Relaxed structures from a DFT study of the reaction Al(CH3)3(g) + H* → Al(CH3)2* + CH4(g) (exchange with a surface group; the molecule's C atom bonds to the surface group's H atom, and the rest of the molecule stays on the surface) at a surface N atom on H-covered InN(000-1)

They can include metastable forms and reference structures, such as a clean host or a free molecule. Learned potentials proposed many of the starting structures, and made any amorphous part.

A slab (AlC3H36In48N51), relaxed in r2SCAN+rVV10 with the first 45 atoms held:
139
Lattice="12.2549 0 0 -6.1275 10.6131 0 0 0 27.5" pbc="T T F"
H 3.659 0.852 6
H 9.687 2.743 6
H -1.092 3.481 6
H -2.468 4.389 6
H 3.56 6.281 6
H 5.036 7.019 6
H 3.659 7.927 6
H -2.567 9.818 6
H -1.092 10.556 6
N 4.085 0 6.337
N -2.042 3.538 6.337
N 4.085 7.075 6.337
H 10.213 0 6.707
H 1.021 1.769 6.707
H 7.149 1.769 6.707
H 4.085 3.538 6.707
H 1.021 5.307 6.707
H 7.149 5.307 6.707
H -2.043 7.075 6.707
H -5.106 8.844 6.707
H 1.021 8.844 6.707
In 4.085 0 8.457
In 10.213 0 8.457
In 1.021 1.769 8.457
In 7.149 1.769 8.457
In -2.042 3.538 8.457
In 4.085 3.538 8.457
In 1.021 5.307 8.457
In 7.149 5.307 8.457
In -2.043 7.075 8.457
In 4.085 7.075 8.457
In -5.106 8.844 8.457
In 1.021 8.844 8.457
N 2.042 0 9.145
N 8.17 0 9.145
N -1.021 1.769 9.145
N 5.106 1.769 9.145
N 2.042 3.538 9.145
N 8.17 3.538 9.145
N -1.021 5.307 9.145
N 5.106 5.307 9.145
N -4.085 7.075 9.145
N 2.042 7.075 9.145
N -1.021 8.844 9.145
N 5.106 8.844 9.145
In 2.046 -0.001 11.304
In 8.169 0 11.291
In -1.025 1.778 11.308
In 5.104 1.766 11.303
In 2.044 3.537 11.291
In 8.18 3.536 11.308
In -1.027 5.299 11.308
In 5.103 5.312 11.308
In -4.084 7.076 11.291
In 2.049 7.075 11.308
In -1.023 8.848 11.304
In 5.103 8.838 11.308
N 4.085 0 12.013
N 10.212 0.002 11.996
N 1.022 1.767 12.003
N 7.146 1.77 12.004
N -2.042 3.538 12.035
N 4.086 3.535 12.005
N 1.019 5.305 11.996
N 7.151 5.306 11.996
N -2.039 7.077 12.003
N 4.085 7.076 12.019
N -5.104 8.845 12.005
N 1.019 8.845 12.004
In 10.224 0.005 14.148
In 1.012 5.313 14.148
In 7.147 5.295 14.148
In 4.086 0 14.163
In 1.016 1.76 14.155
In 7.144 1.778 14.156
In -2.043 3.538 14.202
In 4.093 3.536 14.158
In -2.033 7.075 14.155
In 4.085 7.076 14.182
In 1.018 8.838 14.158
In 7.144 8.85 14.158
N 2.048 0 14.882
N 8.172 0.004 14.862
N -1.011 1.758 14.881
N 5.105 1.763 14.885
N 2.039 3.536 14.861
N 8.156 3.535 14.881
N -1.017 5.32 14.881
N 5.115 5.297 14.859
N -4.084 7.073 14.862
N 2.029 7.072 14.858
N -1.024 8.848 14.883
N 5.109 8.857 14.859
In 8.18 0.002 16.995
In 5.077 1.733 17.038
In 2.037 3.545 16.995
In 5.074 5.381 17.026
In 2.122 7.067 17.028
In 8.167 7.068 16.995
In 5.058 8.78 17.029
In -1.038 8.887 17.034
In -4.041 10.605 17.034
In -1.053 1.837 17.051
In 8.244 3.532 17.052
In -1.064 5.243 17.052
N 4.089 3.551 17.625
N 1.03 8.837 17.622
N 7.137 8.84 17.623
N 10.222 0.003 17.671
N 1.03 1.764 17.673
N 7.139 1.763 17.675
N -2.043 3.537 17.73
N 1.014 5.313 17.668
N 7.146 5.299 17.669
N -2.043 7.085 17.672
N 4.085 7.075 17.713
N 4.083 -0.001 17.793
H 4.081 3.534 18.646
H -5.097 8.847 18.644
H 1.016 8.853 18.643
H 7.135 1.742 18.697
H 1.052 1.77 18.695
H 1.035 5.304 18.69
H 7.145 5.318 18.691
H -2.059 7.1 18.694
H 4.074 10.604 18.693
Al -2.047 10.609 19.733
H 3.325 2.488 20.225
H 5.094 2.452 20.156
H -0.416 8.509 20.155
H -3.836 8.712 20.226
H 0.493 10.028 20.221
H -4.68 10.266 20.158
C 4.207 1.868 20.436
C -0.482 9.569 20.434
C -3.733 9.785 20.437
H 4.251 1.787 21.529
H -0.571 9.572 21.528
H -3.683 9.864 21.531

A slab (AlC3H36In48N51), relaxed in r2SCAN+rVV10 with the first 45 atoms held:
139
Lattice="12.2549 0 0 -6.1275 10.6131 0 0 0 27.5" pbc="T T F"
H 3.659 0.852 6
H 9.687 2.743 6
H -1.092 3.481 6
H -2.468 4.389 6
H 3.56 6.281 6
H 5.036 7.019 6
H 3.659 7.927 6
H -2.567 9.818 6
H -1.092 10.556 6
N 4.085 0 6.337
N -2.042 3.538 6.337
N 4.085 7.075 6.337
H 10.213 0 6.707
H 1.021 1.769 6.707
H 7.149 1.769 6.707
H 4.085 3.538 6.707
H 1.021 5.307 6.707
H 7.149 5.307 6.707
H -2.043 7.075 6.707
H -5.106 8.844 6.707
H 1.021 8.844 6.707
In 4.085 0 8.457
In 10.213 0 8.457
In 1.021 1.769 8.457
In 7.149 1.769 8.457
In -2.042 3.538 8.457
In 4.085 3.538 8.457
In 1.021 5.307 8.457
In 7.149 5.307 8.457
In -2.043 7.075 8.457
In 4.085 7.075 8.457
In -5.106 8.844 8.457
In 1.021 8.844 8.457
N 2.042 0 9.145
N 8.17 0 9.145
N -1.021 1.769 9.145
N 5.106 1.769 9.145
N 2.042 3.538 9.145
N 8.17 3.538 9.145
N -1.021 5.307 9.145
N 5.106 5.307 9.145
N -4.085 7.075 9.145
N 2.042 7.075 9.145
N -1.021 8.844 9.145
N 5.106 8.844 9.145
In 2.052 -0.001 11.308
In 8.17 -0.001 11.291
In -1.025 1.775 11.308
In 5.101 1.761 11.308
In 2.043 3.539 11.291
In 8.177 3.538 11.308
In -1.024 5.301 11.308
In 5.105 5.31 11.303
In -4.086 7.076 11.291
In 2.046 7.075 11.303
In 5.104 8.841 11.303
In -1.025 8.853 11.308
N 4.085 0 12.033
N 1.023 1.768 11.996
N 7.147 1.768 11.996
N -2.043 3.538 12.021
N 4.087 3.54 12.003
N 1.023 5.309 12.004
N 7.146 5.307 12.004
N -2.042 7.077 11.996
N 4.085 7.076 12.013
N 1.022 8.841 12.003
N 7.146 8.846 12.003
N 4.086 10.611 12.004
In 1.019 1.757 14.148
In 7.139 1.777 14.148
In -2.031 7.079 14.148
In 4.085 0 14.2
In 10.22 0 14.158
In -2.043 3.538 14.184
In 4.095 3.538 14.155
In 1.017 5.313 14.157
In 7.144 5.3 14.158
In 4.085 7.075 14.164
In 1.016 8.836 14.155
In -5.111 8.853 14.155
N 8.166 0 14.86
N -1.013 1.759 14.861
N 5.111 1.782 14.879
N 2.044 3.535 14.86
N 8.157 3.535 14.861
N -1.017 5.319 14.86
N 5.103 5.31 14.884
N -4.084 7.078 14.86
N 2.047 7.077 14.883
N -1.012 8.833 14.879
N 5.104 8.839 14.884
N -4.099 10.61 14.879
In 8.163 0.008 16.992
In -1.055 1.842 17.029
In 2.039 3.528 16.992
In 8.25 3.53 17.03
In -1.068 5.24 17.029
In 5.09 5.347 17.037
In -4.075 7.077 16.993
In 2.085 7.069 17.035
In 5.079 8.81 17.036
In 5.064 1.705 17.051
In -1.055 8.912 17.05
In -4.01 10.609 17.05
N 10.213 0.011 17.626
N 1.011 5.302 17.625
N 7.158 5.3 17.627
N 4.085 0 17.731
N 1.018 1.759 17.668
N 7.142 1.776 17.668
N -2.043 3.538 17.716
N 4.083 3.545 17.67
N -2.032 7.077 17.667
N 1.029 8.842 17.67
N 7.142 8.839 17.67
N 4.084 7.075 17.79
H 1.03 5.309 18.646
H 7.143 5.313 18.648
H 4.081 10.605 18.646
H 1.019 1.781 18.689
H 7.16 1.765 18.69
H 4.066 3.56 18.692
H -2.051 7.067 18.689
H 1.05 8.85 18.692
H 7.139 8.817 18.692
Al 4.08 7.075 19.729
H 5.589 4.864 20.087
H 1.411 6.868 20.088
H 5.233 9.488 20.088
H 2.204 5.302 20.3
H 6.551 6.332 20.312
H 3.481 9.587 20.306
C 5.547 5.904 20.437
C 2.334 6.384 20.433
C 4.353 8.932 20.436
H 5.396 5.835 21.522
H 2.351 6.541 21.519
H 4.484 8.839 21.521

A slab (AlC3H36In48N51), relaxed in r2SCAN+rVV10 with the first 45 atoms held:
139
Lattice="12.2549 0 0 -6.1275 10.6131 0 0 0 27.5" pbc="T T F"
H 3.659 0.852 6
H 9.687 2.743 6
H -1.092 3.481 6
H -2.468 4.389 6
H 3.56 6.281 6
H 5.036 7.019 6
H 3.659 7.927 6
H -2.567 9.818 6
H -1.092 10.556 6
N 4.085 0 6.337
N -2.042 3.538 6.337
N 4.085 7.075 6.337
H 10.213 0 6.707
H 1.021 1.769 6.707
H 7.149 1.769 6.707
H 4.085 3.538 6.707
H 1.021 5.307 6.707
H 7.149 5.307 6.707
H -2.043 7.075 6.707
H -5.106 8.844 6.707
H 1.021 8.844 6.707
In 4.085 0 8.457
In 10.213 0 8.457
In 1.021 1.769 8.457
In 7.149 1.769 8.457
In -2.042 3.538 8.457
In 4.085 3.538 8.457
In 1.021 5.307 8.457
In 7.149 5.307 8.457
In -2.043 7.075 8.457
In 4.085 7.075 8.457
In -5.106 8.844 8.457
In 1.021 8.844 8.457
N 2.042 0 9.145
N 8.17 0 9.145
N -1.021 1.769 9.145
N 5.106 1.769 9.145
N 2.042 3.538 9.145
N 8.17 3.538 9.145
N -1.021 5.307 9.145
N 5.106 5.307 9.145
N -4.085 7.075 9.145
N 2.042 7.075 9.145
N -1.021 8.844 9.145
N 5.106 8.844 9.145
In 2.049 0 11.308
In 8.171 -0.001 11.291
In -1.027 1.777 11.308
In 5.103 1.763 11.308
In 2.043 3.539 11.291
In 8.18 3.539 11.308
In -1.025 5.298 11.308
In 5.104 5.31 11.303
In 2.047 7.076 11.303
In 8.169 7.075 11.291
In 5.105 8.841 11.303
In -1.024 8.85 11.308
N 4.085 0 12.021
N 1.02 1.77 11.996
N 7.151 1.77 11.996
N -2.042 3.538 12.033
N 4.086 3.541 12.005
N 1.022 5.31 12.003
N 7.146 5.306 12.003
N -2.042 7.074 11.995
N 4.085 7.076 12.013
N 1.023 8.842 12.004
N 7.146 8.844 12.004
N 4.088 10.611 12.003
In 1.012 1.761 14.148
In 7.147 1.781 14.148
In -2.031 7.071 14.148
In 4.085 0 14.184
In 10.222 0 14.155
In -2.042 3.538 14.2
In 4.093 3.538 14.158
In 1.016 5.315 14.155
In 7.144 5.298 14.155
In 4.085 7.075 14.164
In 1.017 8.837 14.158
In -5.11 8.851 14.158
N 2.03 0.003 14.86
N 8.172 0.003 14.86
N 5.115 1.779 14.861
N 11.239 1.755 14.879
N 2.039 3.538 14.86
N 8.156 3.54 14.879
N -1.012 5.317 14.879
N 5.105 5.312 14.884
N -4.083 7.072 14.86
N 2.048 7.074 14.884
N -1.017 8.832 14.86
N 5.103 8.84 14.884
In 2.123 0.009 17.029
In 8.167 0.009 16.992
In 5.074 1.695 17.03
In 11.193 1.833 17.05
In 2.037 3.531 16.993
In 8.246 3.541 17.05
In -1.056 5.239 17.049
In 5.079 5.341 17.036
In -4.075 7.074 16.992
In 2.086 7.082 17.036
In 5.09 8.803 17.037
In -1.068 8.91 17.03
N 4.087 3.526 17.624
N 1.01 8.849 17.624
N -5.096 8.852 17.624
N 4.085 0 17.715
N 1.015 1.763 17.668
N 7.147 1.777 17.668
N -2.042 3.538 17.731
N 1.028 5.31 17.671
N 7.143 5.311 17.671
N -2.034 7.073 17.668
N 4.085 10.606 17.671
N 4.085 7.076 17.792
H 4.08 3.546 18.645
H 1.031 8.845 18.645
H 7.145 8.837 18.645
H 1.034 1.774 18.69
H 7.148 1.755 18.69
H 1.049 5.302 18.692
H 7.14 5.333 18.693
H -2.053 7.083 18.69
H 4.067 10.592 18.693
Al 4.085 7.076 19.732
H 5.164 4.636 20.111
H 1.433 7.364 20.114
H 5.654 9.233 20.114
H 3.403 4.577 20.275
H 6.592 7.742 20.277
H 2.263 8.919 20.274
C 4.286 5.21 20.437
C 2.37 7.838 20.437
C 5.6 8.185 20.437
H 4.387 5.293 21.526
H 2.395 7.711 21.527
H 5.475 8.227 21.526

A slab (AlC2H32In48N51), relaxed in r2SCAN+rVV10 with the first 45 atoms held:
134
Lattice="12.2549 0 0 -6.1275 10.6131 0 0 0 27.5" pbc="T T F"
H 3.659 0.852 6
H 9.687 2.743 6
H -1.092 3.481 6
H -2.468 4.389 6
H 3.56 6.281 6
H 5.036 7.019 6
H 3.659 7.927 6
H -2.567 9.818 6
H -1.092 10.556 6
N 4.085 0 6.337
N -2.042 3.538 6.337
N 4.085 7.075 6.337
H 10.213 0 6.707
H 1.021 1.769 6.707
H 7.149 1.769 6.707
H 4.085 3.538 6.707
H 1.021 5.307 6.707
H 7.149 5.307 6.707
H -2.043 7.075 6.707
H -5.106 8.844 6.707
H 1.021 8.844 6.707
In 4.085 0 8.457
In 10.213 0 8.457
In 1.021 1.769 8.457
In 7.149 1.769 8.457
In -2.042 3.538 8.457
In 4.085 3.538 8.457
In 1.021 5.307 8.457
In 7.149 5.307 8.457
In -2.043 7.075 8.457
In 4.085 7.075 8.457
In -5.106 8.844 8.457
In 1.021 8.844 8.457
N 2.042 0 9.145
N 8.17 0 9.145
N -1.021 1.769 9.145
N 5.106 1.769 9.145
N 2.042 3.538 9.145
N 8.17 3.538 9.145
N -1.021 5.307 9.145
N 5.106 5.307 9.145
N -4.085 7.075 9.145
N 2.042 7.075 9.145
N -1.021 8.844 9.145
N 5.106 8.844 9.145
In 2.042 0.001 11.3
In -1.025 1.776 11.307
In 5.104 1.772 11.306
In 2.044 3.54 11.293
In 8.179 3.544 11.307
In -1.021 5.302 11.309
In 5.1 5.314 11.311
In 2.053 7.073 11.312
In 8.17 7.073 11.291
In -1.022 8.845 11.298
In 5.099 8.832 11.309
In 2.044 10.61 11.288
N 1.021 1.767 12.002
N 7.153 1.77 11.987
N -2.041 3.541 12.023
N 4.085 3.54 12.009
N 1.021 5.309 12.005
N 7.147 5.308 12.006
N -2.041 7.079 12.008
N 4.085 7.075 12.042
N -5.106 8.845 11.999
N 1.017 8.843 12.005
N -2.044 10.61 11.996
N 4.087 10.611 11.995
In 7.163 1.774 14.134
In 7.141 8.844 14.146
In -2.042 10.61 14.138
In 4.102 10.609 14.147
In 1.016 1.781 14.155
In -2.042 3.545 14.186
In 4.084 3.555 14.171
In 1.02 5.309 14.164
In 7.122 5.296 14.164
In -2.037 7.073 14.158
In 4.092 7.06 14.216
In 1.02 8.833 14.154
N 5.116 1.753 14.813
N 2.047 -0.001 14.86
N 11.235 1.76 14.864
N 2.034 3.538 14.879
N 8.159 3.539 14.865
N -1.017 5.324 14.877
N 5.111 5.294 14.918
N -4.085 7.075 14.867
N 2.026 7.079 14.881
N -1.028 8.853 14.894
N 5.118 8.855 14.874
N 2.048 10.608 14.856
In 5.094 1.852 16.946
In 2.049 0.017 16.987
In 8.189 0 16.983
In -1.066 1.85 17.029
In 2.133 3.541 17.05
In 8.25 3.55 17.031
In -1.045 5.237 17.043
In 2.127 7.063 17.049
In 8.151 7.054 16.994
In 5.068 8.757 17.039
In -1.036 8.893 17.028
In 5.008 5.273 17.147
N 1.007 1.772 17.641
N 7.154 1.767 17.62
N -2.046 3.548 17.741
N 1.021 5.308 17.671
N 7.139 5.298 17.683
N -2.043 7.095 17.671
N 4.09 7.068 17.739
N 1.018 8.85 17.674
N -5.093 8.852 17.665
N 4.104 10.61 17.66
N 4.072 0.039 17.775
N 4.09 3.47 17.791
H 7.123 1.772 18.64
H 10.209 0.002 18.681
H 1.01 1.765 18.661
H 1.039 5.294 18.693
H 7.175 5.298 18.704
H -2.058 7.069 18.693
H -5.091 8.846 18.687
H 1.042 8.859 18.695
Al 4.07 0.487 19.537
H 6.611 0.125 20.031
H 1.543 0.161 20.184
C 5.744 0.534 20.555
C 2.414 0.701 20.565
H 2.14 1.761 20.615
H 5.992 1.562 20.845
H -0.493 10.591 21.492
H 2.568 0.379 21.6
